Simulation summary

When O_1 on Ru(10-10) is calculated with GGA-PBEsol (remark: the same calculation in r2SCAN+rVV10 missed its lab check on barriers), the hopping diffusion barrier in the easiest direction is 0.481 eV. When Bi_1 on Au(111) is calculated with RPBE (remark: the same calculation in r2SCAN+rVV10 missed its lab check on barriers), the hopping diffusion barrier in the easiest direction is 0.151 eV. We ran RPBE on Ta/TiC(100) (single adatom, bare surface) (remark: the same calculation in r2SCAN+rVV10 missed its lab check on barriers) and found that its hopping diffusion barrier in the easiest direction is 1.095 eV. When an isolated molybdenum adatom on the (111) surface of aluminum subjected to 3% tensile biaxial strain is calculated with RPBE (remark: not checked against measurements; functionals disagree on its spin), the hopping diffusion barrier in the easiest direction is 0.689 eV and the barrier for exchange with a surface atom is 0.106 eV. When a single W adatom on Ta(110) with Pb in a quarter of its top layer is calculated with r²SCAN+rVV10 (remark: not checked against measurements; a lower route may have been missed; the adatom is metastable, as it's lower once it enters or rearranges the surface; the added element's arrangement is assumed), the hopping diffusion barrier in the easiest direction is 1.536 eV. When a single W adatom on Mo(110) with Pt in a quarter of its top layer is calculated with r²SCAN+rVV10 (remark: not checked against measurements; the added element's arrangement is assumed), the hopping diffusion barrier in the easiest direction is 1.194 eV and the barrier for exchange with a surface atom is 1.158 eV. When Cl/NiAl(110) (single adatom, bare surface) is calculated with RPBE (remark: the same calculation in r2SCAN+rVV10 missed its lab check on barriers), the hopping diffusion barrier in the easiest direction is 0.046 eV and the hopping diffusion barrier in the second easiest direction is 0.192 eV. We ran HSE06//r²SCAN+rVV10 on a single Ga adatom on bare InAs(110) (remark: the same calculation in r2SCAN+rVV10 missed its lab check on barriers) and found that its hopping diffusion barrier in the easiest direction is 0.184 eV and its hopping diffusion barrier in the second easiest direction is 0.430 eV. When a single Au adatom on Si(111), with one F on each top Si atom is calculated with rev-vdW-DF2 (remark: the same calculation in r2SCAN+rVV10 missed its lab check on barriers; a lower route may have been missed; the adatom is metastable, as it's lower once it enters or rearranges the surface; it may sink or react before it hops; an idealized termination), the hopping diffusion barrier in the easiest direction is 0.921 eV. We ran rev-vdW-DF2 on an isolated Co atom on a WS2 monolayer under 1.5% in-plane biaxial tensile strain (remark: the same calculation in r2SCAN+rVV10 missed its lab check on barriers) and found that its hopping diffusion barrier in the easiest direction is 0.846 eV. When Hf_1 on Re(0001) is calculated with r²SCAN+rVV10 (remark: this method missed its lab check on barriers), the hopping diffusion barrier in the easiest direction is 0.288 eV. When Ir_1 on Pt(111) is calculated with r²SCAN+rVV10 (remark: this method missed its lab check on barriers), the hopping diffusion barrier in the easiest direction is 0.374 eV. When a single Mg adatom on bare wurtzite ZnO(10-10) is calculated with r²SCAN+rVV10 (remark: this method missed its lab check on barriers; the adatom is metastable, as it's lower once it enters or rearranges the surface), the hopping diffusion barrier in the easiest direction is 0.230 eV and the hopping diffusion barrier in the second easiest direction is 1.387 eV. We ran r²SCAN+rVV10 on Bi/GaN(10-10) (single adatom, bare surface) (remark: this method missed its lab check on barriers; the search for paths was incomplete; a saddle lies slightly off the traced path; assumes that the spin changes freely along the path) and found that its hopping diffusion barrier in the easiest direction is 0.806 eV and its hopping diffusion barrier in the second easiest direction is 1.379 eV. We ran RPBE on a single Ir adatom on Nb(100) (remark: the same calculation in r2SCAN+rVV10 missed its lab check on barriers) and found that its hopping diffusion barrier in the easiest direction is 1.826 eV and its barrier for exchange with a surface atom is 1.507 eV.